Computed values

We ran ωB97M-V with measured sublimation enthalpies on the reaction Mo(C6H6)2(g) + 4 O3(g) → Mo(s) + C6H6(g) + 6 CO2(g) + 3 H2(g) (remark: this method missed its lab check) and found that its reaction enthalpy at 298 K is -34.38 eV.
When the reaction Ru(CH3)Cp(CO)2(g) + 3 HCHO(g) → Ru(s) + 3 C2H2(g) + 5 CO(g) + 4 H2(g) is calculated with CCSD(T) with measured sublimation enthalpies, the reaction enthalpy at 298 K is 6.89 eV.